Computed values

| Crystal | Space group | System | Functional | Remark | Work function [eV] |
|---|---|---|---|---|---|
| ZrCoNiZn | F-43m | (110) surface, 8.5 Å film | HSE06 hybrid DFT | - | 3.92 |
| Cr<sub>2</sub>Pd<sub>2</sub>C | R-3m | (10-11) face, 7.2 Å film | r²SCAN+rVV10 | doubtful: the run may have ended in a false, metastable or unconverged electronic or spin state | 4.58 |
| Mn<sub>2</sub>Ni<sub>4</sub>Zn<sub>3</sub> | C2/m | (001) face, 14.7 Å film | r2SCAN meta-GGA | - | 4.25 |
| NbS<sub>2</sub> | - | 2D sheet | r2SCAN meta-GGA | - | 5.49 |
| NbSn3S8 | - | neutral Sn vacancy (site 2 of 2) in a sheet, 36-atom cell | r²SCAN+rVV10 | - | 6.64 |
| Hf<sub>2</sub>RuAu<sub>6</sub> | C2/m | (001) face, 12.4 Å film | r²SCAN+SOC | - | 4.65 |
| Ba<sub>2</sub>ZnIn | - | (110)-oriented slab, about 14 Å thick, with Y for the outermost Ba | HSE03 | - | 3.49 |
| LaYGeSe | R3m | (11-20) surface, 6.3 Å film | DFT (PBEsol) | - | 3.31 |